Formula & System & Theory & Remark & Result \\
\hline
low-k organosilicate glass (SiCOH) with a 2:3 CH3:Si ratio (Si27C18O45H54 supercell) & reaction Si-CH3 + HF → Si-F + CH4 of one molecule with one Si-CH3 bond, prior to cleavage of a single 1.83 Å Si–C bond chosen for a low-lying transition state, molecule next to it, target Si bearing 3 O and 1 C, departing C bearing 3 H and 1 Si at 109°, 110° and 113° to that bond & r2SCAN+rVV10 & the glass is a bond-switching model & Bader charge of the attacked Si 3.15 e; Bader charge of the leaving C -0.73 e; Bader charge of the molecule's F -0.81 e; Bader charge of the transferred H 0.76 e \\
FSG dielectric (SiOF) with [F] = 7 at.% (Si36F8O68) & reaction Si-F + HCl → Si-Cl + HF of one molecule with one Si-F bond, at one 1.58 Å bond picked for a low transition state, with the attacked Si bonded to F at 1.58, O at 1.61, O at 1.61 and O at 1.61 Å, and the leaving F to 1 Si, with the molecule beside it, before it reacts & r2SCAN+rVV10 & the glass is a bond-switching model & Bader charge of the attacked Si 3.28 e; Bader charge of the leaving F -0.84 e; Bader charge of the molecule's Cl -0.32 e; Bader charge of the transferred H 0.34 e \\
amorphous Si44N62H26 (a model of SiN:H at 20 at.% H concentration) & reaction Si-N + CH3OH → Si-OCH3 + H-N of one molecule with one Si-N bond, single representative site, originally r(Si–N) = 1.76 Å, 4 N on the target Si, 3 Si on the leaving N, angles to the bond 120°/122°, molecule alongside prior to reaction & r2SCAN+rVV10 & the glass is a bond-switching model; other bonds change too & Bader charge of the attacked Si 3.08 e; Bader charge of the leaving N -2.29 e; Bader charge of the molecule's O -1.25 e; Bader charge of the transferred H 0.64 e \\
amorphous Si36N22C28H54 (SiCN:H, [H] = 39 at.%) & reaction Si-H + HF → Si-F + H2 of one molecule with one Si-H bond, at one 1.5 Å bond picked for a low transition state, with the attacked Si bonded to 1 H, 2 N and 1 C, and the leaving H to 1 Si, before the molecule comes & r2SCAN+rVV10 & the glass is a bond-switching model & Bader charge of the attacked Si 2.93 e; Bader charge of the leaving H -0.70 e \\
a-Si:H with C_H = 10 at.% (simulation cell: H12Si108) & reaction Si-H + HF → Si-F + H2 of one molecule with one Si-H bond, at one 1.49 Å bond picked for a low transition state, with the attacked Si bonded to H at 1.49, H at 1.49, Si at 2.30 and Si at 2.30 Å, and the leaving H to Si at 1.49 Å, the 1st of 2 such, at the transition state & r2SCAN+rVV10 & a learned potential made the glass; other bonds change too; the highest of 2 saddles & Bader charge of the attacked Si 0.55 e; Bader charge of the leaving H -0.48 e; Bader charge of the molecule's F -0.84 e; Bader charge of the transferred H 0.41 e \\
Si40O40N18C10H14 model of amorphous SiOCN with 11 at.% hydrogen & reaction Si-O + NH3 → Si-NH2 + H-O of one molecule with one Si-O bond, transition state for attack on a representative 1.64 Å Si–O bond, attacked Si coordinated by 4 O, leaving O by 2 Si at 114° to that bond & r2SCAN+rVV10 & the glass is a bond-switching model; the search may have missed a lower form & Bader charge of the attacked Si 3.21 e; Bader charge of the leaving O -1.54 e; Bader charge of the molecule's N -1.57 e; Bader charge of the transferred H 0.62 e \\
CH2-bridged OSG (SiCOH) with CH2 at 25% of the bridging sites (modeled as Si32C16O48H32) & reaction Si-C + H2O → Si-OH + H-C of one molecule with one Si-C bond, at one 1.87 Å bond picked for a low product, with the attacked Si bonded to 2 O and 2 C, and the leaving C to 2 H and 2 Si at angles of 107°, 111° and 116° to the bond, in the product & r2SCAN+rVV10 & the glass is a bond-switching model & Bader charge of the attacked Si 3.15 e; Bader charge of the leaving C -0.80 e; Bader charge of the molecule's O -1.47 e; Bader charge of the transferred H 0.02 e \\
amorphous SiO2 network & reaction Si-O + H2 → Si-H + H-O of one molecule with one Si-O bond, initial state with the molecule next to one 1.65 Å bond chosen for a low-lying TS, where the attacked Si has 4 O neighbors and the leaving O has 2 Si, at 157° to that bond & r2SCAN+rVV10 & a learned potential made the glass & Bader charge of the attacked Si 3.27 e; Bader charge of the leaving O -1.64 e; Bader charge of the molecule's attacking H 0.01 e; Bader charge of the transferred H -0.01 e \\